Mo(CH2CHCHCH2)3* → Mo(CH2CHCHCH2)2* + CH2CHCHCH2* on Mo(110) with 1.7 CH2CHCHCH2/nm² preadsorbed, supercell area of 1.75 nm²
functional: rev-vdW-DF2
remark: this method missed its lab check on clean surfaces' barriers; the barrier may be far too high, as the path may not begin at the reactant's lowest pose; a lower path, on which other bonds change too, may exist; only an estimate, as no saddle converged
reaction barrier measured from the adsorbed reactant: 2.48 eV

the reaction COOH* → CO2* + H* on Al-terminated NiAl(100)
functional: r²SCAN+rVV10//rev-vdW-DF2
remark: the same calculation in rev-vdW-DF2 missed its lab check
reaction barrier measured from the adsorbed reactant: 0.80 eV

the reaction Ir(CH2CHCH2)(CO)3* → Ir(CH2CCH2)(CO)3* + H* on Ir(211) precovered with 7.7 CO per nm², 1.82 nm² cell
functional: r²SCAN+rVV10//rev-vdW-DF2
remark: the same calculation in rev-vdW-DF2 missed its lab check on clean surfaces' barriers; an adsorbed state may be short-lived; it may split as it lands
reaction barrier measured from the adsorbed reactant: 0.14 eV

CH3CH2I* → CH2CH2I* + H* step on an Rh(111) slab with 2.5 Me-amd per nm² already adsorbed, 1.57 nm² cell, Me-amd: N,N'-dimethylacetamidinate
functional: RPBE//rev-vdW-DF2
remark: a reactant or product has no intact minimum; the reactant is unbound in this method, so this means little
reaction barrier measured from the adsorbed reactant: 1.04 eV

reaction Ru(CH3)Cp(CO)2* → Ru(cyclo[CCHCHCHCH])(CH3)(CO)2* + H* on Ru(0001) precovered with 1.9 (Cp) per nm², supercell area of 1.59 nm²
functional: rev-vdW-DF2
remark: this method missed its lab check on clean surfaces' barriers
reaction barrier measured from the adsorbed reactant: 0.29 eV
transition-state level on the energy profile, with the gas-phase reactant as zero: -2.57 eV

reaction Ru(acac)2(CO)2* → Ru(acac)2(CO)* + CO* on Al-terminated RuAl(100) precovered with 1.9 acac per nm², 1.61 nm² cell, acac: acetylacetonate
functional: optB88-vdW//rev-vdW-DF2
remark: the same calculation in rev-vdW-DF2 missed its lab check on clean surfaces' barriers; an adsorbed state may be short-lived
reaction barrier measured from the adsorbed reactant: 1.27 eV

hydrogen loss from adsorbed CH3C(CH2)N (CH3C(CH2)N* → CH2C(CH2)N* + H*) on the Ni/Si-terminated NiSi(010) slab with bulk axes b < a < c
functional: optB88-vdW//rev-vdW-DF2
remark: the same calculation in rev-vdW-DF2 missed its lab check
reaction barrier measured from the adsorbed reactant: 0.77 eV